Compound; Symmetry; Theory; min. optical phonon freq. at Γ (imag. as negative) [cm^-1]
In2Mg; I4/mmm, No. 139; MACE-MPA-0 (machine-learned potential); 46.52
B4P2AsSb; P3m1, No. 156; optPBE-vdW; 95.69
Mg3Cd3S2Te4; P3m1, No. 156; DFT-PBEsol; 21.19
CaRb2Se2O8; R-3m, No. 166; SevenNet-l3i5 (machine-learned potential); -42.12